| Formula | Symmetry | System | Theory | Remark | Result |
|---|---|---|---|---|---|
| orthorhombic CrIrSe | Cmcm | - | r2SCAN+D3(BJ) | - | density 10.18 g/cm³; mean distance to the nearest neighbour 2.438 Å; lattice constant a 3.697 Å; lattice constant b 15.07 Å; lattice constant c 3.787 Å; mean distance from the Se site to its 4 nearest neighbours 2.533 Å |
| cubic AlBa2O6Ta | Fm-3m | - | DFT-PBEsol | - | mean electron effective mass 0.84 m_e |
| L12 TiPd3 | Pm-3m | +1.5% biaxial strain in the (111) plane, other dimensions held | OFR2 | - | mean Fermi velocity 2.129 10⁵ m/s; energy relative to the unstrained cell 9.188 meV/atom; mean in-plane stress, positive in tension 6.726 GPa |
| monoclinic AgBiO2 | C2/m | - | r2SCAN+D4 | doubtful: it includes the strain energy of another functional's geometry | formation energy -0.83 eV/atom |